Calculated properties

Formula, Symmetry, System, Theory, Calculated band gap [eV]
Ta5Mo, Cmmm, at 8 GPa, r²SCAN, 0.00